Simulation summary

With optB88-vdW//r²SCAN+rVV10, we obtain for the reaction Ru(EtCp)(dmpd) → Ru(dmpd)* + EtCp* (Ru(EtCp)(dmpd) = (2,4-dimethylpentadienyl)(ethylcyclopentadienyl)ruthenium) on TiN(100) (clean surface) (slab cell with a surface area of 1.16 nm²) (remark: not checked against measurements) a reaction energy before product desorption, relative to the separated reactants of -0.93 eV. With RPBE//rev-vdW-DF2, we obtain for the surface reaction cyclo[CH(SiH₂)CHCHCHCH](ads) → Cp(ads) + SiH₂(ads) on tetragonal MoSi₂(112) with Si termination (remark: not checked against measurements; the surface itself rearranges) a ΔEr (each adsorbed species calculated separately) of 0.06 eV. Calculations on NH₃* → NH₂* + H* on Ru/Si-terminated RuSi(110) with the CsCl structure with optB88-vdW//rev-vdW-DF2 (remark: not checked against measurements) yield a ΔEr (each adsorbed species calculated separately) of 0.42 eV. Calculations on the reaction star-C4* → CCC* + C* on Si-terminated Mo3Si(110) (star-C4: three bare carbon atoms around a fourth) with RPBE//rev-vdW-DF2 (remark: not checked against measurements; the surface itself rearranges) yield a ΔEr (each adsorbed species calculated separately) of -0.41 eV. Calculations on the reaction chain-C6* → 2 CCC* on Si-terminated PtSi(011) (axes b < a < c) (chain-C6: a chain of bare carbon atoms) with optB88-vdW//rev-vdW-DF2 (remark: not checked against measurements; the surface itself rearranges) yield a ΔEr (each adsorbed species calculated separately) of 1.31 eV. With r²SCAN+rVV10, we obtain for the reaction O-H* + Hf(NMe2)4 → O-Hf(NMe2)3* + HNMe2 (Hf(NMe2)4 = tetrakis(dimethylamido)hafnium) at a full inhibitor layer of hexamethyldisilazane (bound by SiMe3(NHSiMe3) + H* → SiC3H9* + SiC3H11N; 2.5 per nm²) on amorphous HfO2 with 6.7 OH per nm² (1.19 nm² cell) (remark: not checked against measurements; a surface atom is drawn up, over an unknown barrier; one patch of a glass that a learned potential made) a reaction energy before product desorption, relative to the separated reactants of -0.55 eV and a ΔEr for non-interacting reactants going to non-interacting products of -0.04 eV. Calculations on the reaction Si-H + H2 → Si-H + H2 of one molecule with one Si-H bond in hydrogenated amorphous silicon carbide (a-SiC:H, 42 at.% H, Si₄₀C₄₄H₆₀ cell) (attack at a single representative 1.48 Å bond, on a four-coordinate Si with H at 1.48 Å and C at 1.84, 1.88 and 1.95 Å, departing H bound to 1 Si) with rev-vdW-DF2 on r²SCAN+rVV10 geometries (remark: the same calculation in r2SCAN+rVV10 missed its lab check on reaction energies; the glass is a bond-switching model; an exchange, so it measures only a rearrangement of the glass) yield a reaction energy ΔE (from the isolated molecule and bare glass, byproduct released as gas, negative if favorable) of 0.00 eV. With optB88-vdW//rev-vdW-DF2, we obtain for the surface reaction C₂H₄* + O* ⟶ CH₂CH* + OH* on the Cu(111) slab (remark: not checked against measurements) a ΔEr (each adsorbed species calculated separately) of 0.17 eV. With r²SCAN+rVV10//rev-vdW-DF2, we obtain for the reaction Al(C2H5)2* → Al(C2H5)* + C2H5* on Al-terminated Al3Ti(110) (remark: this method puts whole depositions too far uphill) a ΔEr (each adsorbed species calculated separately) of 0.05 eV. With optB88-vdW//r²SCAN+rVV10, we obtain for the reaction Ru(EtCp)(NC4H4) → Ru(EtCp)* + NC4H4* (Ru(EtCp)(NC4H4) = (ethylcyclopentadienyl)(pyrrolyl)ruthenium) on clean (0001) facet of Co (slab cell with a surface area of 0.84 nm²) (remark: not checked against measurements) a reaction energy before product desorption, relative to the separated reactants of -2.09 eV. Calculations on the surface reaction CH₃CCH* → CH₃CC* + H* on the Al-terminated γ-TiAl(110) surface with rev-vdW-DF2 (remark: not checked against measurements) yield a ΔEr (each adsorbed species calculated separately) of -0.33 eV. Calculations on the reaction N-H* + HfCp(NMe2)3 → N-Hf(C5H5)(NMe2)2* + HNMe2 (HfCp(NMe2)3 = (cyclopentadienyl)tris(dimethylamido)hafnium) at a full inhibitor layer of hexafluoroacetylacetone (enol) (bound by Hhfac + NH2* → C5HO2F6* + NH3; 1.7 per nm²) on a-Si₃N₄ with 4.3 NH₂/nm² and 4.3 NH/nm² (slab cell with a surface area of 1.16 nm²) with HSE06-D3(BJ)//r²SCAN+rVV10 (remark: not checked against measurements; a spectator ligand has slipped on or left its metal; its edge-sharing tetrahedra may be unusually reactive; one patch of a glass that a learned potential made; the slab has a lower form) yield a reaction energy before product desorption, relative to the separated reactants of 1.47 eV. Calculations on scission of surface-bound SiH₃SiH into surface-bound SiH₃ and SiH on the Co/Si termination of CoSi(100) with rev-vdW-DF2 (remark: not checked against measurements) yield a ΔEr (each adsorbed species calculated separately) of 0.22 eV. With optB88-vdW//rev-vdW-DF2, we obtain for the reaction Ir(cod)(Cp)* + H* → Ir(cod)* + CpH* on Ir(111) (cod: 1,5-cyclooctadiene) (remark: this method puts whole depositions too far uphill) a ΔEr (each adsorbed species calculated separately) of -2.50 eV. Calculations on the reaction N-H* + SiH3Me → N-SiH2Me* + H2 (SiH3Me = methylsilane) on amorphous Si₂N₂O (1.7 NH₂/nm², 3.4 OH/nm², 3.4 NH/nm²) (slab cell with a surface area of 1.18 nm²) with rev-vdW-DF2//r²SCAN+rVV10 (remark: not checked against measurements; its edge-sharing tetrahedra may be unusually reactive; one patch of a glass that a learned potential made; the slab has a lower form) yield a reaction energy before product desorption, relative to the separated reactants of -0.54 eV, a ΔEr for non-interacting reactants going to non-interacting products of -0.52 eV and an energy of desorption of the volatile product of 0.02 eV. Calculations on the reaction cyclo[C(CH2CH3)CH2CH2CHCH]* → EtCpH* + H* on Ni(111) (EtCpH: 1-ethylcyclopentadiene) with rev-vdW-DF2 (remark: not checked against measurements) yield a ΔEr (each adsorbed species calculated separately) of -0.28 eV. With rev-vdW-DF2//r²SCAN+rVV10, we obtain for the etch step *RuO + *O → RuO2(g) (the Ru is an adatom, and takes O from the terrace) on Ru(0001) whose terrace holds 4.0 O atoms per nm² (A = 1.01 nm² per surface cell) (remark: not checked against measurements) a reaction energy with the products still adsorbed of 0.18 eV. With r²SCAN+rVV10//rev-vdW-DF2, we obtain for CH₃CNCH* → CH₂CNCH* + H* on Al/Ir-terminated IrAl(110) (remark: not checked against measurements) a ΔEr (each adsorbed species calculated separately) of 0.17 eV. With r²SCAN+rVV10, we obtain for the reaction Hf(NMe2)4 → C8H23HfN4* + H* (by C-H scission; Hf(NMe2)4 = tetrakis(dimethylamido)hafnium) at a full inhibitor layer of butanal (bound by butanal → C4H7O* + ½ H2; 5.9 per nm²), less one molecule per cell, on clean (110) facet of Mo (slab cell with a surface area of 1.54 nm²) (remark: not checked against measurements; a product has no bond to the surface, and might desorb) a reaction energy before product desorption, relative to the separated reactants of 0.29 eV. With r²SCAN+rVV10, we obtain for the etch step (*Ge)2(*GeH)GeH + N2O(g) → (*Ge)(*GeH)GeH-O-*Ge + N2(g) (N2O inserting O into the Ge-Ge back bond) on Ge(100) 2×1 with both atoms of every dimer bearing one H (A = 1.28 nm² per surface cell) (remark: not checked against measurements; other bonds change too) an energy change of reaction, separated reactants to products after desorption of -2.49 eV, a ΔE_rxn (separated reactants → adsorbed products, before desorption) of -2.60 eV and an E_des(product) of 0.12 eV. Calculations on the reaction O-H* + Hf(MeCp)2Me2 → O-Hf(MeCp)2Me* + CH4 (Hf(MeCp)2Me2 = dimethylbis(methylcyclopentadienyl)hafnium) on amorphous Ta₂O₅ surface with an OH density of 4.7 nm⁻² (slab cell with a surface area of 1.27 nm²) with rev-vdW-DF2//r²SCAN+rVV10 (remark: not checked against measurements; one patch of a glass that a learned potential made; the slab has a lower form) yield a reaction energy before product desorption, relative to the separated reactants of -3.02 eV, a ΔEr for non-interacting reactants going to non-interacting products of -2.80 eV and an energy of desorption of the volatile product of 0.22 eV. With optB88-vdW//r²SCAN+rVV10, we obtain for the reaction O-H* + MoCl5 → O-MoCl4* + HCl at a full inhibitor layer of ethanol (bound by EtOH + OH* → C2H5O* + H2O; 5.4 per nm²) on amorphous Al₂O₃ surface with an OH density of 7.2 nm⁻² (slab cell with a surface area of 1.11 nm²) (remark: not checked against measurements; one patch of a glass that a learned potential made; the slab has a lower form) a ΔEr for non-interacting reactants going to non-interacting products of -0.32 eV. With r²SCAN+rVV10, we obtain for the ligand transfer F* + TiCl4 → Cl* + TiFCl3, which hands Cl to a top Al atom (originally bonded to 5 F) on alpha-AlF₃ (011̄2), 5-fold coordinated site (A = 1.92 nm² per surface cell) (remark: not checked against measurements; the ligand ends on another atom) an energy change of reaction, separated reactants to products after desorption of 0.14 eV and an E_des(product) of 0.67 eV. With RPBE//rev-vdW-DF2, we obtain for loss of one F atom from adsorbed SiH₂F₂ to the surface, forming SiH₂F* and F*, on Si-terminated NiSi₂(111) (remark: not checked against measurements) a ΔEr (each adsorbed species calculated separately) of -0.45 eV. Calculations on the reaction of SiH₄* with Cl* to form SiH₃* and HCl* on Si-terminated C49-TiSi₂(021) (cell with a < c < b) with r²SCAN+rVV10//rev-vdW-DF2 (remark: not checked against measurements) yield a ΔEr (each adsorbed species calculated separately) of 0.52 eV. With rev-vdW-DF2//r²SCAN+rVV10, we obtain for the reaction [S]* + Si2Cl6 → Cl* + [S]Si(SiCl3)Cl2* at a full inhibitor layer of butanethiol (bound by BuSH → C4H9* + S* + ½ H2; 2.7 per nm²) on clean (110) facet of W (slab cell with a surface area of 1.48 nm²) (remark: not checked against measurements) a reaction energy before product desorption, relative to the separated reactants of -0.08 eV. Calculations on CH₂NH₂* dissociation to CHNH₂* + H* over Si-terminated HfSi(210) (lattice constants b < c < a) with RPBE//rev-vdW-DF2 (remark: not checked against measurements) yield a ΔEr (each adsorbed species calculated separately) of -0.05 eV. Calculations on the ligand transfer F* + Si(CH3)4 → CH3* + SiF(CH3)3, which hands CH3 to a top Mg atom (originally bonded to 5 F) on MgF₂(110) surface (A = 1.58 nm² per surface cell) with HSE06-D3(BJ)//r²SCAN+rVV10 (remark: not checked against measurements; the ligand ends on another atom) yield an energy change of reaction, separated reactants to products after desorption of 1.34 eV and an E_des(product) of 0.48 eV. With RPBE//r²SCAN+rVV10, we obtain for the etch step *Ga + *OH + HF(g) + HF(g) → *Ga-F + HF(g) + H2O(g) (HF turning OH into H2O, with a second HF as the proton's relay, with its F going to Ga) on amorphous InGaZnO₄ surface with an OH density of 6.9 nm⁻² (A = 1.16 nm² per surface cell) (remark: not checked against measurements; one patch of a glass that a learned potential made; the product is barely a minimum; the surface is metastable, as it has a lower form) a ΔE_rxn (separated reactants → adsorbed products, before desorption) of -0.85 eV and a total desorption energy of both volatile products of 0.32 eV. Calculations on SiCl₂F₂* ⟶ SiCl₂F* + F* at the Ni-terminated (100) facet of δ-phase Ni₂Si (lattice constants b < a < c) with RPBE//rev-vdW-DF2 (remark: not checked against measurements) yield a ΔEr (each adsorbed species calculated separately) of -0.19 eV. With rev-vdW-DF2//r²SCAN+rVV10, we obtain for the etch step (*Si)2(*SiF)CF + F2(g) → (*Si)(*SiF)CF2 + *SiF (F2 breaking the C-Si back bond; C in place of the reacting Si atom) on Si(100)-2×1 with the dangling bond of every dimer atom saturated by one F (1.18 nm² slab model) (remark: not checked against measurements) a reaction energy ΔEr (product relative to isolated reactants) of -5.20 eV. With RPBE//rev-vdW-DF2, we obtain for the reaction cyclo[CH2CH2CHCHCH]* → CpH* + H* on Si-terminated MnP-type RhSi(011) (axes b < a < c) (remark: not checked against measurements) a ΔEr (each adsorbed species calculated separately) of 0.01 eV.